Simulation summary

r2SCAN+D4 predicts that AsPSe3 (P21/c) has a bulk modulus B$_0$ of 17 GPa.